1. β-Si3N4(10-10) with 4.5 NH2 and 4.5 NH per nm², after replacing 0.8 NH2 per nm² by Br, 1.32 nm² cell: HSE06//r²SCAN+rVV10 highest occupied level of the slab's upper half (relative to vacuum) -5.79 eV, lowest unoccupied level of the slab's upper half (relative to vacuum) -0.89 eV
2. hydroxylated m-ZrO₂(001) (7.5 bridging OH nm⁻²) after exchange of 0.9 OH nm⁻² for Br, surface unit cell of 1.07 nm²: r²SCAN+rVV10 highest occupied level of the slab's upper half (relative to vacuum) -6.75 eV, lowest unoccupied level of the slab's upper half (relative to vacuum) -3.09 eV